Computed values

Within r2SCAN, AgAsO4 (C2/c) is found to have a mean Bader basin volume (Ag) of 16.5 Å³, a mean Bader basin volume (As) of 7.6 Å³ and a mean Bader basin volume (O) of 16.0 Å³.
Sr2YZrO6 (P21/c) was studied in r2SCAN, where its mean Bader basin volume (Sr) equals 16.8 Å³, its mean Bader basin volume (Y) equals 12.1 Å³, its mean Bader basin volume (Zr) equals 10.0 Å³ and its mean Bader basin volume (O) equals 15.4 Å³.
Within r2SCAN, La3Ga8Al3 (Immm) is found to have a mean Bader basin volume (La) of 22.6 Å³, a mean Bader basin volume (Ga) of 20.9 Å³ and a mean Bader basin volume (Al) of 16.6 Å³.
Within r2SCAN, YAgO3 (Pbcm) is found to have a mean Bader basin volume (Y) of 12.3 Å³, a mean Bader basin volume (Ag) of 15.3 Å³ and a mean Bader basin volume (O) of 12.8 Å³.
Within r2SCAN+rVV10, LiCeCl5 (C2/c) is found to have a mean Bader basin volume (Li) of 3.7 Å³, a mean Bader basin volume (Ce) of 17.7 Å³ and a mean Bader basin volume (Cl) of 35.3 Å³.
Within r2SCAN, Sc3PdCu8 (P3m1) is found to have a mean Bader basin volume (Sc) of 11.1 Å³, a mean Bader basin volume (Pd) of 19.4 Å³ and a mean Bader basin volume (Cu) of 14.6 Å³.
Ca5MnP4 (Cm) was studied in r2SCAN, where its mean Bader basin volume (Ca) equals 14.9 Å³, its mean Bader basin volume (Mn) equals 15.1 Å³ and its mean Bader basin volume (P) equals 38.2 Å³.
TaNi3Pd2 (Cmmm) was studied in r2SCAN, where its mean Bader basin volume (Ta) equals 12.4 Å³, its mean Bader basin volume (Ni) equals 11.6 Å³ and its mean Bader basin volume (Pd) equals 15.5 Å³.
GaCr2V2Se8 (Imm2) was studied in r2SCAN, where its mean Bader basin volume (Ga) equals 15.0 Å³, its mean Bader basin volume (Cr) equals 10.6 Å³, its mean Bader basin volume (V) equals 10.4 Å³ and its mean Bader basin volume (Se) equals 27.7 Å³.
Within r2SCAN+rVV10, CsLiThBr6 (P-31c) is found to have a mean Bader basin volume (Cs) of 39.7 Å³, a mean Bader basin volume (Li) of 4.0 Å³, a mean Bader basin volume (Th) of 21.3 Å³ and a mean Bader basin volume (Br) of 42.3 Å³.
Cs3YAc2S6 (C2/m) was studied in r2SCAN+rVV10, where its mean Bader basin volume (Cs) equals 37.9 Å³, its mean Bader basin volume (Y) equals 15.1 Å³, its mean Bader basin volume (Ac) equals 25.2 Å³ and its mean Bader basin volume (S) equals 35.3 Å³.
Ti3ZnAl2 (P4/mmm) was studied in r2SCAN, where its mean Bader basin volume (Ti) equals 12.7 Å³, its mean Bader basin volume (Zn) equals 18.6 Å³ and its mean Bader basin volume (Al) equals 19.3 Å³.
Within r2SCAN, Mn3Pd12Al (P4/mmm) is found to have a mean Bader basin volume (Mn) of 10.8 Å³, a mean Bader basin volume (Pd) of 16.4 Å³ and a mean Bader basin volume (Al) of 7.1 Å³.
VRu6Ga5 (Immm) was studied in r2SCAN, where its mean Bader basin volume (V) equals 9.1 Å³, its mean Bader basin volume (Ru) equals 16.3 Å³ and its mean Bader basin volume (Ga) equals 10.9 Å³.
AuSn2 (R-3m) was studied in r2SCAN, where its mean Bader basin volume (Au) equals 25.5 Å³ and its mean Bader basin volume (Sn) equals 24.9 Å³.
Sc3SI4Br3 (P3m1) was studied in r2SCAN+rVV10, where its mean Bader basin volume (Sc) equals 10.8 Å³, its mean Bader basin volume (S) equals 33.4 Å³, its mean Bader basin volume (I) equals 44.3 Å³ and its mean Bader basin volume (Br) equals 38.0 Å³.
KTeOF3 (P21) was studied in r2SCAN, where its mean Bader basin volume (K) equals 20.6 Å³, its mean Bader basin volume (Te) equals 19.7 Å³, its mean Bader basin volume (O) equals 19.4 Å³ and its mean Bader basin volume (F) equals 16.7 Å³.
Na3VCl6 (C2) was studied in r2SCAN+U+rVV10, where its mean Bader basin volume (Na) equals 8.9 Å³, its mean Bader basin volume (V) equals 9.4 Å³ and its mean Bader basin volume (Cl) equals 32.8 Å³.
Ni3PtSi4 (Pm) was studied in r2SCAN, where its mean Bader basin volume (Ni) equals 12.0 Å³, its mean Bader basin volume (Pt) equals 19.9 Å³ and its mean Bader basin volume (Si) equals 11.5 Å³.
BaCuO2Br (Cmcm) was studied in r2SCAN, where its mean Bader basin volume (Ba) equals 25.7 Å³, its mean Bader basin volume (Cu) equals 11.9 Å³, its mean Bader basin volume (O) equals 15.3 Å³ and its mean Bader basin volume (Br) equals 41.0 Å³.
VFe3Al2 (Cmmm) was studied in r2SCAN, where its mean Bader basin volume (V) equals 9.7 Å³, its mean Bader basin volume (Fe) equals 16.3 Å³ and its mean Bader basin volume (Al) equals 6.6 Å³.
MgNi5P (P4/mmm) was studied in r2SCAN, where its mean Bader basin volume (Mg) equals 4.8 Å³, its mean Bader basin volume (Ni) equals 12.9 Å³ and its mean Bader basin volume (P) equals 12.3 Å³.
Sc2Rh5Sb (Pbam) was studied in r2SCAN, where its mean Bader basin volume (Sc) equals 9.5 Å³, its mean Bader basin volume (Rh) equals 17.6 Å³ and its mean Bader basin volume (Sb) equals 17.4 Å³.
Within r2SCAN, BaVOF5 (Pbcm) is found to have a mean Bader basin volume (Ba) of 24.1 Å³, a mean Bader basin volume (V) of 6.1 Å³, a mean Bader basin volume (O) of 17.3 Å³ and a mean Bader basin volume (F) of 14.4 Å³.
Within r2SCAN+rVV10, Rb4Ta2S11 (Pca21) is found to have a mean Bader basin volume (Rb) of 27.7 Å³, a mean Bader basin volume (Ta) of 12.0 Å³ and a mean Bader basin volume (S) of 29.8 Å³.
Within r2SCAN, Ta5Rh4Pd (P4/mmm) is found to have a mean Bader basin volume (Ta) of 14.0 Å³, a mean Bader basin volume (Rh) of 17.3 Å³ and a mean Bader basin volume (Pd) of 17.9 Å³.
Within r2SCAN, YCuGa6 (P4/mmm) is found to have a mean Bader basin volume (Y) of 17.4 Å³, a mean Bader basin volume (Cu) of 14.5 Å³ and a mean Bader basin volume (Ga) of 18.5 Å³.
Within r2SCAN, Pd5Pt6Cu (Immm) is found to have a mean Bader basin volume (Pd) of 13.9 Å³, a mean Bader basin volume (Pt) of 16.3 Å³ and a mean Bader basin volume (Cu) of 10.3 Å³.
Within r2SCAN, BaGa2Sn2 (I4/mmm) is found to have a mean Bader basin volume (Ba) of 28.0 Å³, a mean Bader basin volume (Ga) of 22.9 Å³ and a mean Bader basin volume (Sn) of 30.5 Å³.
Ca5Rh2Zn5 (C2/m) was studied in r2SCAN, where its mean Bader basin volume (Ca) equals 15.3 Å³, its mean Bader basin volume (Rh) equals 28.8 Å³ and its mean Bader basin volume (Zn) equals 29.0 Å³.
Y2Ag7Al3 (P2/m) was studied in r2SCAN, where its mean Bader basin volume (Y) equals 17.2 Å³, its mean Bader basin volume (Ag) equals 22.0 Å³ and its mean Bader basin volume (Al) equals 14.2 Å³.
Within r2SCAN, terbium metal (Im-3m) is found to have a mean Bader basin volume (Tb) of 32.5 Å³.